Computed values

Within DFT (LDA), RuCoNiSi$_{6}$ in Imm2, no. 44 is found to have a volume of 13 Å³ per atom.